DFT results

We ran DFT-r2SCAN on Co3RuAg6Cu6 (space group No. 6) ([100] axis strained uniaxially by +1%) and found that its volume is 13.9 Å³/atom.
When Lu2Si2S7 (space group No. 12) is calculated with SevenNet-0 (machine-learned potential), the volume is 24.2 Å³/atom.